Calculated properties

Cd$_{5}$SeS$_{4}$ in R3m, temperature: 20 by self-consistent phonons (a learned potential corrected by r²SCAN+rVV10, on DFT's structure as the potential relaxed it when warm) → lowest static phonon frequency in the supercell at 20 K (SCPH, r2SCAN-corrected potential) 15 cm^-1, static frequency of the softest cell-doubling mode at 20 K (SCPH, r2SCAN-corrected potential) 15 cm^-1, static ω(Γ) of the lowest optical branch at T = 20 K (SCPH, ML potential corrected to r2SCAN) 25 cm^-1, static frequency of the lowest zone-center optical phonon, if polar, at 20 K (SCPH, r2SCAN-corrected potential) 25 cm^-1, lattice anharmonicity σ for thermal plus zero-point displacements at 20 K by SCPH with an r2SCAN-corrected machine-learning force field 0.157, SCPH atomic volume at 20 K using an r2SCAN-corrected potential 25.77 Å3/atom